Calculated properties

compound  space group  case  theory  remark  result
4H-SiC  P63mc  Hf on C's site, on the 2b site with 4 Si neighbours at a mean 1.88 Å  r2SCAN  the spin is unsure  unpaired-electron count n_unp at a net charge of +3 1; unpaired-electron count n_unp at a net charge of +2 0.0; unpaired-electron count n_unp at a net charge of +1 1; unpaired-electron count n_unp at a net charge of 0 0.0; unpaired-electron count n_unp at a net charge of -1 1; μ_Hf in the PAW sphere at defect charge state q = +3 0.29 μ_B
amorphous WO3 with 4.1 OH per nm² (a model of tungsten's native oxide)  -  reaction Ru(C6H6)(chd) → C12H13Ru* + H* (by C-H scission; Ru(C6H6)(chd) = (benzene)(1,3-cyclohexadiene)ruthenium), 1.46 nm² cell, gas at 10 Pa  transition-state theory on optB88-vdW//r2SCAN+rVV10  r2SCAN+rVV10 missed its lab check on sticking probabilities; a lower path may exist; one patch of a glass that a learned potential made; with estimated vibrations  base-10 logarithm of the unimolecular rate constant from the adsorbed state in s⁻¹ at 250 °C -1.5
the gas-phase dissociation Zr(NMe2)3⁺ → Zr(NMe2)2⁺ + NMe2  -  -  ωB97M-V//ωB97X-D3(BJ)  not checked against measurements  energy change on dissociation at 0 K 4.16 eV
Si₀.₅Ge₀.₅(100)-2×1 capped with one Cl per dimer atom  -  etch step (*Si)2(*SiCl)GeCl + H(g) → (*Si)2GeHCl + *SiCl• (H• breaking the Ge-Si dimer bond, from the Ge side), at a site where one Ge atom starts bonded to Cl at 2.16, Si at 2.40, Si at 2.41, Si at 2.46 Å, 1.22 nm² cell  rev-vdW-DF2//r2SCAN+rVV10  not checked against measurements; one random arrangement of the alloy  ΔE_rxn (separated reactants → product, most favourable site found) -1.23 eV
Al  Fm-3m, cubic  (111) cleavage with Pd replacing Al atoms at the fracture plane, 3.63 Pd per nm² or 1 per 4 primitive cells of the plane, neutral cell, cut between atomic planes 2.30 Å apart, with Pd on the relaxed surface after cleaving  r2SCAN  -  q_Bader(Pd) -1.77 e; nearest Pd–Al separation 2.625 Å; height of palladium relative to the outermost substrate atom -0.24 Å
clean Cu(100) surface  -  etch step CCl4(g) → CCl3 (on 4 Cu) + Cl (on 4 Cu), where the CCl3 is held only through its Cl, with no bond from its C to the surface (CCl4 breaking its C-Cl bond), 1.01 nm² cell  r2SCAN+rVV10  not checked against measurements; no saddle was found  activation barrier from the start of the path 0.00 eV
O interstitial in amorphous Ga-Zn-O (Ga:Zn = 5:1)  -  at a site where it rests at charge 0 as a peroxide ion, with O bonded to Ga at 1.87 Å, and O bonded to Ga at 1.87 Å, Ga at 2.11 Å, Fermi level at the conduction band minimum, against ½O2  HISS  a learned potential made the glass; not checked against measurements, and a related check on crystals missed; one site in one model  E_f (q = 0) 1.18 eV
amorphous Si3N4 with 4.3 NH2 and 4.3 NH per nm²  -  reaction N-[C4H8O]* + Ru(EtCp)(dmpd) → N-Ru(EtCp)* + [C4H8O]dmpd* (Ru(EtCp)(dmpd) = (2,4-dimethylpentadienyl)(ethylcyclopentadienyl)ruthenium) at a full inhibitor layer of butanal (bound by butanal → C4H8O*; 0.9 per nm²), 1.16 nm² cell, gas at 10 Pa  transition-state theory on rev-vdW-DF2//r2SCAN+rVV10  not checked against measurements; crowded by its periodic images; from a constrained structure, not a true saddle; its edge-sharing tetrahedra may be unusually reactive; one patch of a glass that a learned potential made; the final products' energy is unknown; the slab has a lower form; with estimated vibrations  log10 of the site-normalised net rate (s⁻¹) at 150 °C, parallel reactions not considered -65.3; log10 of the site-normalised net rate (s⁻¹) at 250 °C, parallel reactions not considered -53.0; log10 of the site-normalised net rate (s⁻¹) at 350 °C, parallel reactions not considered -44.6
Si₂N₂O  Cmc2₁, orthorhombic  interstitial hydrogen, charge -1, atom: Si with 1 H at 1.52 Å, 1 O at 1.66 Å and 3 N at 1.77 to 1.98 Å, 1.5 Å from the defect  r2SCAN  -  net Bader charge on Si in the ground state 3.06 e; Δq_Bader(Si) relative to the pristine bulk -0.07 e
YAl₃N₄  Cm, monoclinic  tantalum substitutional on aluminum, an ordered alloy, on the 2a site with 4 N neighbours at a mean 1.95 Å  DD-RSH-CAM  a charge may not be stable  lowest stable charge state -1 e
surface-bound Co(CH₃NC(CH₂)NCH₃) on CoSi₂ (111), Si-terminated  -  -  rev-vdW-DF2  this method missed its lab check  energy of formation from Co(s), CH₄(g), NH₃(g) and H₂(g) 3.65 eV
gas-phase reaction MoCl4(NH2) → MoCl3(NH2) + Cl  -  -  ωB97M(2)//PBE0-D3(BJ)  -  bond dissociation enthalpy at 298 K 249.9 kJ mol⁻¹
the gas-phase dissociative electron attachment e⁻ + SiH3(NSi2H6) → SiH3 + NSi2H6⁻  -  -  r2SCAN-D4//ωB97X-D3(BJ)  not checked against measurements  thermochemical threshold Eth(0 K) 1.43 eV
monoclinic HfO₂  -  vanadium substitutional on hafnium, net spin 0 μB at charge +1 and 1 μB at charge 0  DD-r2SCAN  -  total mass-weighted distortion ΔQ (+1/0) 3.30 amu^½ Å; largest atom displacement on changing charge state, +1/0 0.30 Å
clean Mo(110) surface  -  reaction AlEt3 → AlEt2* + Et* (AlEt3 = triethylaluminium) at a full inhibitor layer of butanethiol (bound by BuSH → C4H9S* + ½ H2; 5.9 per nm²), 1.54 nm² cell  r2SCAN+rVV10  not checked against measurements; the inhibitors move aside, over an unknown barrier  reaction energy to the adsorbed products, relative to the separated reactants 1.93 eV
clean Ru(0001) surface  -  reaction Ru(EtCp)2 → C14H17Ru* + H* (by C-H scission; Ru(EtCp)2 = bis(ethylcyclopentadienyl)ruthenium) at a full inhibitor layer of C6H6 (bound by C6H6 → C6H6*; 2.5 per nm²), less one molecule per cell,, 1.57 nm² cell  rev-vdW-DF2//r2SCAN+rVV10  not checked against measurements; the inhibitors move aside, over an unknown barrier  ETS − E(separated reactants) 0.28 eV; ΔE‡ (from the adsorbed state) 1.05 eV; ΔETS, inhibited minus uninhibited surface, each at its best site 2.12 eV; reaction energy to the adsorbed products, relative to the separated reactants -1.09 eV
amorphous oxide with a metal composition of In:Ga:Zn = 1:2:1  -  O atom (bonded to 1 In, 1 Ga and 1 Zn; 2.75 Å from the defect) at interstitial H (charge -1; as H on metal; nearest metals Zn at 1.6 Å, Ga at 1.8 Å, In at 3.1 Å, Ga at 3.2 Å and Ga at 3.2 Å)  r2SCAN  such values missed their lab check; a learned potential made the glass; usually not the lowest form at this charge  C_Q(¹⁷O) -4.28 MHz; quadrupolar asymmetry parameter ηQ 0.89
gaseous RuF2  -  -  PBE0-D3(BJ)  spin-orbit coupling is treated only roughly  energy of the broken-symmetry triplet relative to the quintet 63.1 kJ/mol
cubic diamond (C)  -  interstitial lithium, charge -1, no free-carrier scattering, 1e20 defects/cm³  PBEsol (partly with r2SCAN force constants) + T-matrix and Boltzmann transport  the same calculation in r2SCAN missed its lab check on dopants that give free carriers; from a small supercell, whose images affect the defect strongly  kL (T = 300 K, boundary scattering length 20 nm) 63.3 W/(m K); kL (T = 300 K, boundary scattering length 100 nm) 171 W/(m K); kL (T = 300 K, boundary scattering length 1000 nm) 389 W/(m K)
amorphous Al2O3 with 7.2 F per nm²  -  Al atom (bonded to 2 C, and to F of the surface) of intact adsorbed AlEt3, coverage 0.90 per nm²  r2SCAN on r2SCAN+rVV10 geometries  one small patch, and a learned potential made the glass; the surface is metastable, as it has a lower form; partly dissociated, with a bond stretched by over 18%; a bond of the surface opens  net Bader charge of the aluminum atom in the ground state 2.29 e; q_Bader(Al) with the core hole (hole charge included) 2.29 e; adsorbate's uptake of Bader electrons in response to core ionisation (overstates the charge transfer) 0.13
gas-phase protolysis Cu(acac)2 + HCl → Cu(acac)Cl + Hacac  -  Hacac: acetylacetone (enol), acac: acetylacetonate  PBE0-D3(BJ)//ωB97X-D3(BJ)  the same calculation in ωB97M-V missed its lab check on activation energies  H(TS) − H(separated reactants) at 298 K on the doublet (S = 1/2) surface 22.7 kJ mol⁻¹
rock-salt HfN  Fm-3m  r2SCAN structure  HSE06 + Boltzmann transport with a constant relaxation time  the same calculation in r2SCAN missed its lab check on Hall coefficients for a constant mean free path  ordinary Hall coefficient R0 in the weak-field limit at 295 K (negative for electron-like carriers) -1.23 ×10⁻¹⁰ m³/C
ZrO₂ in the tetragonal P42/nmc phase with 18.8% germanium substitution on the cation sublattice  -  stress-free, one quasi-random Zr26Ge6O64 cell  LDA  not checked against measurements  shortest axis of the pseudocubic unit cell 4.981 Å; pseudocubic lattice parameter bpc, with apc ≤ bpc ≤ cpc 4.981 Å; longest cell edge in the pseudocubic setting 5.155 Å
(2×1) Si(100) with one chlorine atom chemisorbed on each atom of the surface dimers  -  etch step Cl2(g) → Cl (on the site's neighbour Si) + Cl (on the site's own Si), with the surface's Si-Si parted (the first reaction of Cl2 near the Si-O back bond of (*O)(*Si)(*SiCl)SiCl; O inserted in one of its back bonds), 1.18 nm² cell  transition-state theory on RPBE//r2SCAN+rVV10  r2SCAN+rVV10 missed its lab check on barriers; another bond may react more easily  log10 of the reaction rate per free site in s⁻¹ from the gas phase at 1 Torr and 25 °C -18.1; log10 of the reaction rate per free site in s⁻¹ from the gas phase at 1 Torr and 250 °C -9.2; log10 of the reaction rate per free site in s⁻¹ from the gas phase at 1 Torr and 600 °C -4.4
amorphous SiO2 with 4.1 Si-CH3 per nm²  -  one impact of a neutral 25 eV Ar atom, incident along the normal, aimed at a point 0.1 Å from the highest Si atom, on a line that passes 1.28 Å from H 1.7 Å above the top and 1.40 Å from C 0.8 Å above the top, slab at 0 K, depths below the host's highest atom, negative above it  r2SCAN molecular dynamics  one trajectory, not a mean; a learned potential made the glass  nearest-neighbor distance dNN of the projectile at 37.2 fs 1.62 Å; nearest-neighbor distance dNN of the projectile at 54.2 fs 2.23 Å; nearest-neighbor distance dNN of the projectile at 70.6 fs 2.96 Å; nearest-neighbor distance dNN of the projectile at 85.6 fs 3.05 Å; nearest-neighbor distance dNN of the projectile at 116 fs 2.84 Å; nearest-neighbor distance dNN of the projectile at 130.8 fs 3.24 Å
fluorite CaF₂  -  interstitial sodium, in the lowest form on its migration path  r2SCAN  not checked against measurements  relaxation volume of the defect with charge +1, electron chemical potential at the VBM 8.8 Å^3; defect relaxation volume in charge state +1 at EF = E_CBM 19.5 Å^3
Ca₅Cu₂Cd  I4/mcm, tetragonal  r2SCAN structure  r2SCAN + spin-orbit coupling  -  specific Sharvin conductance, (001) plane 0.304 ×10¹⁵ S/m²; specific Sharvin conductance, (100) plane 0.369 ×10¹⁵ S/m²; specific Sharvin conductance, (110) plane 0.368 ×10¹⁵ S/m²; specific Sharvin conductance, (101) plane 0.355 ×10¹⁵ S/m²; specific Sharvin conductance, (111) plane 0.365 ×10¹⁵ S/m²
ZrCd  P4/nmm, tetragonal  r2SCAN structure  PBEsol + Boltzmann transport with a constant mean free path  the same calculation in r2SCAN missed its lab check; a component's sign depends on the scattering that is assumed  ordinary RH at 295 K (H ∥ a, low-field limit, negative if electron-like) 3.69 ×10⁻¹⁰ m³/C; initial slope dρ_H/dB of the ordinary Hall resistivity at 295 K for B ∥ c (negative if electron-like) 0.135 ×10⁻¹⁰ m³/C; direction-averaged ordinary low-field Hall coefficient RH at 295 K (negative for electrons) 2.50 ×10⁻¹⁰ m³/C
Ir(111), with a quarter layer of O in fcc hollows (2×2)  -  surface Ir atom (bonded to H and 9 Ir, and to Si of the adsorbate; 1.1 Å below the adsorbate-free surface's top heavy atom; one of 2 alike) beside reacted SiH3Cl (split into ClSi (on Ir and O), 2 × H (on Ir) and OH (with O from the slab, with no bond to the surface)), coverage 0.98 per nm²  r2SCAN on r2SCAN+rVV10 geometries  other products may be lower  net Bader charge of the iridium atom in the ground state -0.41 e; q_Bader(Ir) with the core hole (hole charge included) -0.53 e; full span of initial-state Ir 4f7/2 XPS shifts within the set of like atoms (highest − lowest) 0.18 eV
PtSi  Pnma, orthorhombic  isolated 0.54 nm thick (010) slab, 3 atomic layers  RPBE on rescaled r2SCAN geometries  not checked against measurements  excess energy with respect to bulk at 0 K 0.435 eV/atom; (E − E_bulk)/A at 0 K (A the nominal surface area) 1.22 J/m2
cleavage of chlorine from surface-bound RuCl(CO), with Ru(CO) and Cl both staying adsorbed, on RuAl(100) terminated by aluminum  -  -  r2SCAN+rVV10//rev-vdW-DF2  this method puts whole depositions too far uphill  reaction energy relative to isolated adsorbed species, without coadsorbate interactions 0.09 eV
elementary step NiO(acac)* → O* + Ni(acac)* over Ni(111)  -  acac: acetylacetonate  rev-vdW-DF2  this method puts whole depositions too far uphill  reaction energy relative to isolated adsorbed species, without coadsorbate interactions 0.12 eV